crystal	space group	system	functional	remark	result	observed
InGaSe3	Cc	(010) surface, 11.9 Å film	PET-OMAD-S (machine-learned potential)	-	surface formation energy 0.3 J/m²	-
cubic MgRhCuSn	#216	(110) surface plane, 6.7 Å film	r2SCAN meta-GGA	-	average nearest-neighbor distance ⟨d_NN⟩ 2.644 Å; film thickness measured between the outermost atomic centers 4.751 Å; min. internuclear distance 2.541 Å	-
tetragonal Co4Ga3Al	#123	(110) surface plane, 6.0 Å film	HSE06 hybrid DFT	-	near-Fermi-level density of states (DOS, window half-width ≈ 0.2 eV) 0.364 states/eV per atom	-
tetragonal TiMoN	#129	-	HSE06 hybrid DFT	-	average volume per atom 12 Å^3/atom	-
Cu2O	Pn-3m	-	HSE06 hybrid DFT	-	calculated bandgap 2.1 eV	band gap 2.0 eV (bulk)
AgBSe2	-	Al_B center in a sheet, 1 in 8	r2SCAN meta-GGA	doubtful	ionization potential (IP) 5.7 eV	-
hexagonal MgRh6Si4	#187	neutral Si_Rh center (5-fold site), 33-atom cell	v2-sregTM	-	near-Fermi-level density of states (DOS, window half-width ≈ 0.4 eV) 0.343 states/eV per atom	-
Hf3ZrN	Pm-3m	neutral Zr vacancy, 35-atom cell	r2SCAN meta-GGA	-	near-Fermi-level density of states (DOS, window half-width ≈ 0.4 eV) 0.773 states/eV per atom	-
rhombohedral YScSe2	#160	neutral V_Se center (site 2 of 2), 28-atom cell, from the pure elements	r2SCAN meta-GGA	-	defect formation energy 4.9 eV	-
monoclinic Ga3Al2NP4	#8	(010) surface plane, 3.7 Å film	r²SCAN+D3(BJ)	doubtful: it includes the strain energy of another functional's geometry	surface formation energy 0.8 J/m²	-
tetragonal Au3Ag	#139	(100) surface plane, 6.1 Å film	mBEEF	doubtful	work function Φ 5.0 eV	-
orthorhombic HfZr3N2	#38	O_N center (next to 1 Hf and 5 Zr), 1 in 8	DFT (PBEsol)	-	near-Fermi-level density of states (DOS, window half-width ≈ 0.4 eV) 0.485 states/eV per atom	-